Calculations on Ti8Pt (I4/mmm) with SevenNet-0 (machine-learned potential) (remark: doubtful: it relaxed to a cell whose proportions differ from the given one's by over 8%) yield a shear modulus (VRH average) of 16.27 GPa, a Young's modulus E in the Hill approximation of 46.77 GPa, an elastic stiffness c11 of 145.7 GPa, an elastic stiffness c12 of 119.2 GPa, an elastic stiffness c13 of 116.4 GPa and an elastic stiffness c33 of 127.0 GPa.
With MACE-MPA-0 (machine-learned potential), we obtain for Ni7Pt2 (P-62m) a shear modulus (VRH average) of 45.62 GPa, a Young's modulus E in the Hill approximation of 127.3 GPa, an elastic stiffness c11 of 279.9 GPa, an elastic stiffness c12 of 195.0 GPa, an elastic stiffness c13 of 128.0 GPa and an elastic stiffness c33 of 368.0 GPa.